First-principles data

RbSb2 (space group C2/m, No. 12), Te substituting for Sb (TeSb), atomic position 4i: 0.43, 0, 0.18
functional: r²SCAN+rVV10 with HSE06 band edges
(+/0) level relative to the valence band maximum: 0.28 eV
donor ionization energy (+/0): 0.60 eV
acceptor ionization energy (0/-): 0.45 eV
(0/-) level's depth below the conduction band minimum: 0.43 eV